DFT results

Ta(NtBu)(NEt2)3 adsorbed on bare TiN(111), ending in Ti, coverage 0.68 per nm², intact; r2SCAN+rVV10 (remark: this method missed its lab check; the slab's magnetism is unchecked; the slab's magnetism is probably much exaggerated; at best metastable, as a reacted form is lower in r2SCAN+rVV10); E_slab+ads − E_slab − E_ads,free -3.23 eV
Co(EtCp)2 adsorbed on Si-terminated CoSi2(111) precovered with 5.4 Cl per nm², 1.49 nm² cell; rev-vdW-DF2 (remark: this method missed its lab check on clean surfaces; includes a transfer of charge that depends on the cell, and is probably overstated); chemisorption or physisorption energy (negative if bound) -2.67 eV; adsorption energy difference from the bare surface (positive if weaker) -0.82 eV
Si2Cl6 on Co/Si-terminated CoSi(100) with 20.5 preadsorbed Co atoms/nm², 1.17 nm² cell; rev-vdW-DF2 (remark: this method missed its lab check on clean surfaces; it may split as it lands); chemisorption or physisorption energy (negative if bound) -0.93 eV
[CH3][N]1[SiH]2[N]([CH3])[C]12[CH3] adsorbed on Ni/Si-terminated NiSi(010) (axes b < a < c); optB88-vdW//rev-vdW-DF2 (remark: the same calculation in rev-vdW-DF2 missed its lab check; a pose with a barely broken bond is lower; some starts fell apart, so it may be short-lived); chemisorption or physisorption energy (negative if bound) -3.21 eV; reaction energy of formation from gaseous CH4, NH3, SiH4 and H2 2.10 eV
ZrF3 on the Al-terminated (110) surface of D0₂₃ ZrAl3; RPBE//rev-vdW-DF2 (remark: the same calculation in rev-vdW-DF2 missed its lab check); chemisorption or physisorption energy (negative if bound) -1.93 eV; E_f [reference phases: Zr(s), HF(g), H2(g)] -5.40 eV
Al(C2H5)3 on EtCp-covered Al/Ni-terminated NiAl(110) (3.0 EtCp per nm²), 1.64 nm² cell; rev-vdW-DF2 (remark: this method missed its lab check on clean surfaces; it may split as it lands); chemisorption or physisorption energy (negative if bound) -1.11 eV
SiH(CH3)3 on Ir(111) with 7.8 preadsorbed Si atoms per nm², 1.03 nm² cell; rev-vdW-DF2 (remark: this method missed its lab check on clean surfaces); chemisorption or physisorption energy (negative if bound) -0.40 eV
HNMe2 adsorbed on bare Re(0001), coverage 0.95 per nm², intact; r2SCAN+rVV10 (remark: this method missed its lab check); E_slab+ads − E_slab − E_ads,free -1.52 eV
MoI4* on C2H5-precovered Mo(110), 3.6 C2H5 nm⁻², 1.12 nm² cell; rev-vdW-DF2 (remark: this method missed its lab check on clean surfaces; an adsorbed state may be short-lived; it may split as it lands); chemisorption or physisorption energy (negative if bound) -5.27 eV
Si3H8 adsorbed on Si-terminated C54-TiSi2(111) precovered with 3.9 (Cp) per nm², 1.82 nm² cell; RPBE//rev-vdW-DF2 (remark: the same calculation in rev-vdW-DF2 missed its lab check on clean surfaces; it may split as it lands; the layer has a lower arrangement that the search missed); chemisorption or physisorption energy (negative if bound) 0.33 eV
HNMe2 adsorbed on bare α-Al2O3(1-102), coverage 0.82 per nm², intact; HSE06-D3//r2SCAN+rVV10; E_slab+ads − E_slab − E_ads,free -2.03 eV
SiCl4 adsorbed on Si-terminated IrSi(011) (axes b < a < c) precovered with 3.8 PF3 per nm², 1.57 nm² cell; r2SCAN+rVV10//rev-vdW-DF2 (remark: the same calculation in rev-vdW-DF2 missed its lab check on clean surfaces); chemisorption or physisorption energy (negative if bound) -0.50 eV; adsorption energy difference from the bare surface (positive if weaker) 0.03 eV
MoO2Br(ads) on the mixed Mo–Si termination of tetragonal MoSi2(110); RPBE//rev-vdW-DF2 (remark: the same calculation in rev-vdW-DF2 missed its lab check); chemisorption or physisorption energy (negative if bound) -3.11 eV; formation energy (reference phases: Mo(s), HBr(g), H2O(g), H2(g)) -1.88 eV
MoBr4 on Si-terminated Mo3Si(110) with 17.7 Mo atoms per nm² preadsorbed, 1.35 nm² cell; RPBE//rev-vdW-DF2 (remark: the same calculation in rev-vdW-DF2 missed its lab check on clean surfaces; an adsorbed state may be short-lived; it may split as it lands); chemisorption or physisorption energy (negative if bound) -5.23 eV
Al(CH3)Cl2 on Al/Co-terminated CoAl(110) with 13.2 preadsorbed Al atoms/nm², 0.91 nm² cell; rev-vdW-DF2 (remark: this method missed its lab check on clean surfaces; a bond is so stretched that an adsorbate may be little more than its pieces); chemisorption or physisorption energy (negative if bound) -2.11 eV
Si2Cl6 adsorbed on Ni-terminated δ-Ni2Si(100) (axes b < a < c) precovered with 1.9 CH2CHCH2 per nm², 1.05 nm² cell; optB88-vdW//rev-vdW-DF2 (remark: the same calculation in rev-vdW-DF2 missed its lab check on clean surfaces); chemisorption or physisorption energy (negative if bound) -1.17 eV; adsorption energy difference from the bare surface (positive if weaker) 0.02 eV